We ran r²SCAN+rVV10 on Ba2PbPuS5 (barium lead plutonium sulfide) (Cmc2_1) and found that its per-atom electron population of the occupied Ba(5p) states is 6.0, its EF-referenced center of mass of the occupied Ba 5p partial DOS is -12.88 eV, its per-atom electron population of the occupied Pb(6s) states is 1.9, its EF-referenced center of mass of the occupied Pb 6s partial DOS is -7.15 eV, its per-atom electron population of the occupied Pb(6p) states is 1.7 and its per-atom electron population of the occupied Pu(6d) states is 2.3.
When the Mg-Hf-Nb compound Mg14HfNb (Amm2) is calculated with r2SCAN, the Hf 5d partial density of states at the Fermi level per eV per Hf atom is 1.62 and the Nb 4d partial density of states at the Fermi level per eV per Nb atom is 1.54.